At the mBEEF level, MoAgZn2 (space group P4/mmm) shows a formation energy of 0.05 eV/atom. According to HSE03+SOC, LaRhP (space group P-6m2) has a density of states within about 0.2 eV of the Fermi level of 0.521 states/eV per atom and a mean Fermi velocity of 5.238 10⁵ m/s.